Calculated properties

At the r2SCAN level, RhIrTe4 (space group Pmn21) (remark: the crystal is unstable) shows an energy released on O$_2$ uptake of 2.81 eV per molecule.

At the r2SCAN level, GdAuSn (space group F$\bar{4}$3m, No. 216) shows an energy released on O$_2$ uptake of 9.10 eV per molecule and a relative mass taken up as O$_2$ in the first step of 5.1 %.

At the r²SCAN+rVV10 level, VPS$_3$ (vanadium phosphorus trisulfide) (space group P$\bar{3}$1m, No. 162) (species: O2) shows an energy released on O$_2$ uptake of 5.94 eV per molecule and a relative mass taken up as O$_2$ in the first step of 9.0 %.

At the r²SCAN+rVV10 level, SbAsS$_3$ (space group P2$_1$/c, No. 14) (remark: the crystal is unstable) shows an energy released on O$_2$ uptake of 3.99 eV per molecule.

At the r²SCAN+rVV10 level, CsAuSe3 (space group C2/c) (remark: the crystal is unstable) shows an energy released on O$_2$ uptake of 3.03 eV per molecule.

At the r2SCAN level, Er$_2$AlSi$_2$ (space group Immm, No. 71) shows an energy released on O$_2$ uptake of 11.00 eV per molecule and a relative mass taken up as O$_2$ in the first step of 6.0 %.

At the r²SCAN+rVV10 level, Rb$_2$Se$_3$ (space group Cmc2$_1$, No. 36) shows an energy released on O$_2$ uptake of 3.37 eV per molecule and a relative mass taken up as O$_2$ in the first step of 5.9 %.

At the r²SCAN+rVV10 level, CdIn$_2$S$_4$ (cadmium thioindate) (space group I$\bar{4}$, No. 82) (remark: the crystal is unstable) shows an energy released on O$_2$ uptake of 4.02 eV per molecule.

According to r2SCAN, NiSi$_3$P$_4$ (space group I$\bar{4}$2m, No. 121) has an energy released on O$_2$ uptake of 8.75 eV per molecule and a relative mass taken up as O$_2$ in the first step of 24.0 %.

At the r²SCAN+rVV10 level, As2PoTe2 (space group Pnma) (remark: the crystal is unstable) shows an energy released on O$_2$ uptake of 4.56 eV per molecule.

According to r²SCAN+D4, Ge$_2$P$_2$S$_6$ (space group P2$_1$/c, No. 14) (remark: the crystal is unstable) has an energy released on O$_2$ uptake of 6.49 eV per molecule.

At the r²SCAN+rVV10 level, RuPS (space group P2$_1$/c, No. 14) (remark: the crystal is unstable) shows an energy released on O$_2$ uptake of 5.40 eV per molecule.

At the r²SCAN+rVV10 level, TeS$_2$ (tellurium disulfide) (space group C2, No. 5) (remark: the crystal is unstable) shows an energy released on O$_2$ uptake of 3.71 eV per molecule.

At the r²SCAN+rVV10 level, CoAsTe (space group P2$_1$3, No. 198) (remark: the crystal is unstable) shows an energy released on O$_2$ uptake of 5.09 eV per molecule.

At the r2SCAN level, KSbS$_2$ (space group C2/c, No. 15) shows an energy released on O$_2$ uptake of 4.51 eV per molecule and a relative mass taken up as O$_2$ in the first step of 7.1 %.

According to r2SCAN, ZnGe2P2 (space group I41/amd) (remark: the crystal is unstable) has an energy released on O$_2$ uptake of 6.36 eV per molecule.

According to r²SCAN+rVV10, Cs$_3$NbS$_4$ (space group Pnma, No. 62) has an energy released on O$_2$ uptake of 4.84 eV per molecule and a relative mass taken up as O$_2$ in the first step of 12.9 %.

According to r2SCAN, Na$_8$Fe$_3$S$_8$ (space group C2, No. 5) (species: O2) has an energy released on O$_2$ uptake of 5.16 eV per molecule and a relative mass taken up as O$_2$ in the first step of 2.5 %.

At the r2SCAN level, enargite-type copper(I) tetrathiophosphate shows an energy released on O$_2$ uptake of 4.91 eV per molecule and a relative mass taken up as O$_2$ in the first step of 12.6 %.

According to r2SCAN, CsCuSe$_4$ (space group P2$_1$, No. 4) (remark: the crystal is unstable) has an energy released on O$_2$ uptake of 2.84 eV per molecule.

According to r2SCAN, Li$_4$SiO$_4$ (tetralithium silicate) (space group Cmcm, No. 63) has an energy released on O$_2$ uptake of 0.00 eV per molecule, an energy released on CO$_2$ uptake of 1.73 eV per molecule, a relative mass taken up as O$_2$ in the first step of 0.0 % and a relative mass taken up as CO$_2$ in the first step of 36.7 %.

At the r²SCAN+rVV10 level, PtAuSe$_3$ (space group P2/m, No. 10) (remark: the crystal is unstable) shows an energy released on O$_2$ uptake of 2.25 eV per molecule.

According to r²SCAN+rVV10, K$_2$NaInP$_2$ (space group Ibam, No. 72) has an energy released on O$_2$ uptake of 8.32 eV per molecule and a relative mass taken up as O$_2$ in the first step of 13.2 %.

At the r2SCAN level, ErPt2Sn (space group P63/mmc) shows an energy released on O$_2$ uptake of 9.86 eV per molecule and a relative mass taken up as O$_2$ in the first step of 2.4 %.

At the r2SCAN level, Er$_2$NiSb$_2$ (space group P$\bar{4}$m2, No. 115) (remark: the crystal is unstable) shows an energy released on O$_2$ uptake of 10.00 eV per molecule.

According to r²SCAN+rVV10, TlSbP$_2$Se$_6$ (space group P$\bar{3}$1c, No. 163) (remark: the crystal is unstable) has an energy released on O$_2$ uptake of 5.90 eV per molecule.

According to r2SCAN, kesterite-type copper zinc tin sulphide (remark: the crystal is unstable) has an energy released on O$_2$ uptake of 5.23 eV per molecule.

According to r²SCAN+rVV10, Se4S4 (space group P2/c) (remark: the crystal is unstable) has an energy released on O$_2$ uptake of 3.25 eV per molecule.

At the r2SCAN level, NaMoO$_3$ (space group Pnma, No. 62) (species: O2) shows an energy released on O$_2$ uptake of 4.50 eV per molecule and a relative mass taken up as O$_2$ in the first step of 4.8 %.

According to r2SCAN, Tl$_2$SnS$_3$ (space group C2/m, No. 12) has an energy released on O$_2$ uptake of 4.07 eV per molecule and a relative mass taken up as O$_2$ in the first step of 15.4 %.

According to r²SCAN+rVV10, RbLaCdTe3 (space group Cmcm) has an energy released on O$_2$ uptake of 7.19 eV per molecule and a relative mass taken up as O$_2$ in the first step of 0.7 %.

According to r2SCAN, SrZrN$_2$ (space group R$\bar{3}$m, No. 166) has an energy released on O$_2$ uptake of 8.18 eV per molecule and a relative mass taken up as O$_2$ in the first step of 5.8 %.